bare Ru(0001) slab, C atom (in C14H18Ru; bonded to 3 H and C; one of 2 alike) of reacted Ru(EtCp)2 (rearranged), adsorbed at an areal density of 0.99/nm² | r2SCAN on r2SCAN+rVV10 geometries (remark: other products may be lower) | C Bader charge (ground state) 0.04 e | highest minus lowest initial-state C 1s core-level shift (CLS) among like atoms 0.06 eV
ordered Mg0.25Zn0.75Se (space group P-43m), substitutional Si impurity at the Se site, ordered phase of the alloy, optimal growth conditions for incorporation, chemical potentials of 0 eV (Si) and -1.7 eV (Se) relative to their elemental references | r2SCAN with HSE06 band edges (remark: not checked against measurements) | energy of formation for net charge +3 with the electron chemical potential at the VBM 1.09 eV | energy of formation for net charge +2 with the electron chemical potential at the VBM 1.33 eV | energy of formation for net charge +1 with the electron chemical potential at the VBM 2.03 eV | energy of formation for net charge 0 with the electron chemical potential at the VBM 2.81 eV | energy of formation for net charge -1 with the electron chemical potential at the VBM 4.17 eV | energy of formation for net charge -2 with the electron chemical potential at the VBM 6.71 eV
amorphous In-Ga-Zn oxide (In:Ga:Zn = 10:1:1), Ga atom (bonded to 5 O; 3.20 Å from the defect) at an O vacancy (charge 0; the missing O was bonded to 2 Ga and 1 Zn; nearest metals Ga at 1.5 Å, Ga at 1.7 Å, Zn at 2.1 Å, Ga at 3.2 Å and In at 3.5 Å) | r2SCAN (remark: not checked against measurements; a learned potential made the glass; it may ionize in a larger cell; with the core hole its sign may differ) | Ga 1s binding energy shift without final-state effects, relative to the Ga average in the defect-free film 0.11 eV | initial-state contribution to the Ga 1s binding energy shift, referenced to the same atom with no defect present -0.04 eV
GaSb (space group F-43m), in tension along [210], other stresses relaxed | r2SCAN (remark: not checked against measurements) | ε_eng at peak tensile stress 22.5 %
H_i close to the Si(001)–Al2O3 boundary, 1.0 Å deep in a-Al2O3 beyond interface no. 2 (lower Si(001) face), attached to 1 O at charge state +1, to 1 Si at charge state -1 | HSE06 (remark: one site in one model; its rebonding leaves an atom further out short of a bond; this method missed its lab check) | isotropic 29Si hyperfine parameter at the most spin-polarized atom in charge state 0 -217.6 MHz
a-La2Hf2O7, one H2O molecule | rev-vdW-DF2 on r2SCAN+rVV10 geometries (remark: not checked against measurements; a learned potential made the glass; for the intact gas, which may also react with the glass; in some cells a lower site may be missing, or the energy may include a settling of the glass) | incorporation energy at the lowest-energy site (relative to the isolated gas species, negative if bound, median of 2 supercells) -0.58 eV
aqueous conversion of [Ba(H3SiO4)(H2O)8]⁺ (capped square antiprismatic, singlet, ligand bound by 1 OH, protonated at O ×2 and coordinated O) to [Ba(H3SiO4)(H2O)6]⁺ (dodecahedral, singlet, ligand bound by 1 O and 1 OH, protonated at O ×2 and coordinated O), balanced by liquid water; ligand, in any protonation state: silicate | r2SCAN-D4/SMD//B3LYP-D4 with no outer waters (remark: not checked against measurements) | standard ΔG at 25 °C 7.0 kJ/mol
first intermediate in the aqueous cleavage of the Si-O bond of Si(OSiH3)2(OH)-OH (a cluster model of SiO2) by two HF, 3 further explicit waters, etchant at 1 mol/L, its parts already together, associative path; at this point: adduct | ωB97M-V/SMD//B3LYP-D4 | Wiberg bond index (WBI) for the Si-O bond to the departing group 0.68 | q_IAO(central Si) 1.91 e | intrinsic atomic orbital (IAO) charge of the departing oxygen -0.88 e | Si-F WBO (newly formed bond) 0.48
W (space group Im-3m), ordered alloy with As on 1 of 16 W sites, neutral W15As cell of symmetry Pm-3m | RPBE | mean lattice parameter ⟨a⟩ (host-cell basis) 3.191 Å
the reaction CC(O)CC(CF3)O* → CCCC(CF3)O* + O* on Al/Cu-terminated θ-CuAl2(101) | r2SCAN+rVV10//rev-vdW-DF2 (remark: the same calculation in rev-vdW-DF2 missed its lab check; the surface itself rearranges) | activation barrier relative to the adsorbed reactant 1.15 eV
hydroxylated (001) face of monoclinic-phase HfO2 bearing 7.6 bridging OH groups per square nanometer, C atom (in C9H17N2Zr; bonded to 3 H and N; one of 3 alike) of the adsorbed product of the step O-H* + ZrCp(NMe2)3 → O-Zr(C5H5)(NMe2)2* + HNMe2, adsorbed at an areal density of 0.95/nm² | r2SCAN ΔSCF on r2SCAN+rVV10 geometries (remark: its lab check passed, but had no case like this; the product may have lower forms) | BE(C 1s) relative to E_vac of the surface prior to adsorption (single-line experimental calibration) 290.19 eV
clean, distorted cubic TaN(100) surface, surface N atom (bonded to 4 Ta, and to B of the adsorbate; 0.3 Å above the adsorbate-free surface's top heavy atom) beside intact adsorbed BF3, adsorbed at an areal density of 0.65/nm² | r2SCAN+rVV10 (remark: the thin slab distorts; the surface is metastable, as it has a lower form) | minimum N–Ta bond length 2.20 Å | longest N–Ta bond length 2.34 Å | N–B(ads) bond length 1.50 Å
the aqueous oxidation of the Ge-Se bond of GeH2(OH)-SeGeH3 (a cluster model of GeSe) by Br2, 3 further explicit waters, etchant at 1 mol/L, multistep oxidation | PBE0-D3(BJ)/SMD//B3LYP-D4 (remark: this method missed its lab check) | relative Gibbs energy of the intermediate (bond unbroken, 25 °C, separated reactants = 0) -27.7 kJ/mol | ΔG of the product complex vs. separated reactants (25 °C) -86.9 kJ/mol
amorphous SiO2 on an amorphous InGaZnO4 substrate, Ga atom (bonded to 4 O at 1.81 to 1.89 Å; 2.2 Å from the defect's centre; 4.4 Å into the amorphous InGaZnO4 from the interface) at a Ga vacancy with added 2 H (charge -1; 2.4 Å into the amorphous InGaZnO4 from the interface) in a stack | r2SCAN ΔSCF on HSE06 geometries (remark: atoms' shifts narrowly missed their lab check; one small model of the interface; includes a wider rearrangement of the stack; atoms move off their sites) | Ga 2p core-level shift relative to the same atom in the defect-free structure -0.05 eV
amorphous Ga-Zn oxide (Ga:Zn = 2:1), Ga atom (bonded to 5 O; 3.31 Å from the defect) at an O vacancy holding one H (charge -1; as H on metal; the missing O was bonded to 2 Ga and 1 Zn; nearest metals Ga at 1.4 Å, Zn at 1.8 Å, Ga at 2.2 Å, Ga at 3.1 Å and Ga at 3.2 Å) | r2SCAN (remark: not checked against measurements; a learned potential made the glass; metals trap two of the electrons; without the cell's charged background, about 0.2 eV higher per unit of positive charge; with the core hole its sign may differ) | Ga 1s binding energy shift without final-state effects, relative to the Ga average in the defect-free film -0.19 eV | initial-state contribution to the Ga 1s binding energy shift, referenced to the same atom with no defect present -0.04 eV
V_O in amorphous In-Y-O (In:Y = 5:1 at. ratio), E_F − E_CBM = 0, Δμ = 0 with respect to ½O2 | HISS (remark: a learned potential made the glass; not checked against measurements; some of its traps are shallow in r2SCAN, and may ionise in a larger cell; at some sites another trap is over 1 eV lower) | standard deviation of the defect formation energy across sites (q = 0) 1.03 eV
2H-phase MoTe2 (P63/mmc) with 1.56% As-for-Te substitution (dopant concentration 4.1×10²⁰ cm⁻³), bulk layered structure, periodically repeated neutral impurities, r2SCAN+rVV10 lattice of the pure host, spin-orbit coupling not included | LAK on r2SCAN+rVV10 geometries (remark: the same calculation in HSE06 missed its lab check) | calculated doping-induced change in the separation of the host-like conduction and valence band edges -0.063 eV
reaction Ti(N(CH3)2)2Cl2* → Ti(N(CH3)2)2Cl* + Cl* on Al-terminated Al3Ti(110) precovered with 7.1 CH3 per nm², slab cell with a surface area of 1.4 nm² | optB88-vdW//rev-vdW-DF2 (remark: the same calculation in rev-vdW-DF2 missed its lab check on clean surfaces' barriers; the layer has a lower arrangement that the search missed; the layer rearranges into a higher form than its reference, and a lower one may exist; the search may have missed a lower arrangement of the layer; the layer is metastable; only an estimate, as no saddle converged; it binds differently on the clean surface) | E_TS(covered) − E_TS(clean), both relative to the gas phase 1.81 eV
gaseous GaBr3(PMe3), name: tribromo(trimethylphosphine)gallium | binary-encounter-Bethe (BEB) theory on G0W0 levels//ωB97X-D3(BJ) (remark: not checked against measurements) | electron ionization (EI) cross-section peak energy 64 eV
α-cristobalite SiO2(101) surface with 4.9 single silanol groups per nm², band of the O-H stretch of weakly hydrogen-bonded OH bonded to Si (one mode per cell) at the reacting site after the step Ga-O-H* + HfCl4 → Ga-O-HfCl3* + HCl (earlier: GaMe3 binds at O-H and loses Me as CH4, then H2O replaces the grafted group's Me with OH, releasing CH4 (twice)), 1.6 nm² per periodic cell | r2SCAN+rVV10 (remark: the product may have lower forms) | average interatomic distance in the bonds that stretch 0.966 Å | longitudinal interatomic force constant (Cartesian IFC) of the bond 48.2 eV/Å² | H···O H-bond distance 2.45 Å
amorphous In-Zn-O with In:Zn = 1:2, O atom (bonded to 3 In and 1 Zn; 2.93 Å from the defect) at interstitial H (charge +1; as a hydroxyl; nearest metals Zn at 2.3 Å, Zn at 2.4 Å, In at 2.5 Å, Zn at 2.5 Å and Zn at 2.6 Å) | r2SCAN (remark: such values missed their lab check; a learned potential made the glass; the sign means little, as η is near 1) | C_Q(¹⁷O) 2.26 MHz | EFG asymmetry parameter η 0.90
splitting of surface-bound Si3H8 into surface-bound SiH3SiH2SiH2 and H on the Co/Si-terminated (100) face of CoSi already carrying 3.4 CO adsorbates per square nanometer, slab cell with a surface area of 1.17 nm² | rev-vdW-DF2 (remark: this method missed its lab check on clean surfaces' barriers; it may split as it lands) | activation barrier relative to the adsorbed reactant 0.17 eV
a-Ga2O3, reaction Ga-O + H2S → Ga-SH + H-O of one molecule with one Ga-O bond, representative scissile bond of 1.85 Å, attacked Ga center 5-fold coordinated by O, departing O 2-fold by Ga with a bond angle of 126° | rev-vdW-DF2 on r2SCAN+rVV10 geometries (remark: not checked against measurements; a learned potential made the glass; other bonds change too; the search is unsure in glasses with a metal) | pre-reactive complex energy relative to the separated reactants (free molecule and empty glass) 1.68 eV
alpha-Al2O3 (space group R-3c), Cu-C pair (Cu_{i}–C_{O}), defect charge 0, electron spin 1/2, point symmetry ~C1 | DD-PBE0 on HSE06 geometries | integrated spin density summed over all Al sites 0.05 electrons | integrated spin density summed over all C sites 0.32 electrons | integrated spin density summed over all Cu sites 0.43 electrons | integrated spin density summed over all O sites 0.20 electrons
reactant complex (RC) for the ligand-exchange reaction YCl3 + SiH3N(CH3)2 → Y(N(CH3)2)Cl2 + SiH3Cl in the gas phase, S = 0 | PW6B95-D3(BJ)//ωB97X-D3(BJ) (remark: not checked against measurements) | ΔH(298 K) relative to separated reactants -139.2 kJ/mol
cubic BN, vacancy-Si pair (Vac_{B}–Si_{B}), charge -2, atom: N with 3 B at 1.46 Å, 1.7 Å from the defect | r2SCAN ΔSCF (remark: such values missed their lab check) | E_B(N 1s) − E_B(N 1s, perfect crystal) -3.72 eV | N 1s BE shift due to initial-state effects, relative to the perfect lattice -3.93 eV | final-state contribution to the N 1s core-level shift relative to the perfect crystal 0.21 eV
wurtzite GaN (space group P63mc), In on Ga's site next to a vacancy of Ga, charge 0, spin 3/2, about Cs symmetry | HSE06 | integrated spin density summed over all Ga sites -0.04 electrons | integrated spin density summed over all In sites 0.00 electrons | integrated spin density summed over all N sites 3.04 electrons
HF attack on a Si(OH)2F-OSiH3 cluster representing SiO2 with Si–O bond rupture in aqueous medium, 1 explicit waters beyond the reactants, c(etchant) = 1 mol/L, associative | PBE0-D3(BJ)/SMD//B3LYP-D4 (remark: this method missed its lab check) | Gibbs free energy of association of the separated reactants into the reactant complex at 25 °C 16.9 kJ/mol | Gibbs activation energy ΔG‡ of TS1 measured from the separate reactants (2 H transfers with formation of the Si-F bond, 25 °C) 59.1 kJ/mol | Gibbs free energy at 25 °C of adduct intermediate Int1 referenced to the infinitely separated reactants 21.2 kJ/mol | free energy at 25 °C of the second activated complex (2 hydrogen transfers) relative to the sum of the individual reactant free energies 59.0 kJ/mol | Gibbs energy ΔG of the 2nd intermediate (addition complex) relative to the infinitely separated reactants at 25 °C 38.5 kJ/mol | ΔG of the product complex vs. separated reactants (25 °C) 8.1 kJ/mol
Si (space group Fd-3m), interstitial Na at the Lomer edge dislocation, Burgers vector 1/2⟨110⟩, line along ⟨110⟩, glide plane (001), core structure: 5/7 ring, one defect per 15.4 Å of line | HSE06 on r2SCAN geometries (remark: the same calculation in r2SCAN missed its lab check; the crystal between the cell's cores is strongly sheared) | defect–dislocation binding energy for q = +1, positive for attraction 1.63 eV
Ir diffusion along the coincidence interface of Rh(111) with Al-terminated α-Al2O3(0001), matched at 3:1 surface cells, rotated by 30°, Al2O3 strained by -2.2% and -2.2% | RPBE (remark: the same calculation in r2SCAN missed its lab check; an idealized interface; the cell's two interfaces act on each other across the thin layer) | diffusion activation energy along [-101], including any defect formation 2.67 eV | diffusion activation energy along [1-21], including any defect formation 2.67 eV | change in diffusion activation energy from bulk to boundary (direction of lowest activation energy) -1.12 eV | Q_gb,min − Q_bulk + E_seg -1.16 eV
reactant adduct in the vapor-phase ligand-exchange step SiH3N(CH3)2 + TiCl4 → SiH2ClN(CH3)2 + TiHCl3, S = 0 | PBE0-D3(BJ)//ωB97X-D3(BJ) (remark: not checked against measurements) | ΔH(298 K) relative to separated reactants -43.7 kJ/mol
Ru(CH3C(CH2)CH3)Cl3(ad) → RuCl3(ad) + CH3C(CH2)CH3(ad) on RuAl(110) (Al/Ru termination) | r2SCAN+rVV10//rev-vdW-DF2 (remark: the same calculation in rev-vdW-DF2 missed its lab check; the barrier may be far too high, as the path may not begin at the reactant's lowest pose; the slab's lower magnetic state isn't used) | activation barrier relative to the adsorbed reactant 0.52 eV